Computed values

* 211 MAX phase AlTi<sub>2</sub>C: DFT (PBE) mean atomic volume 14 Å³/atom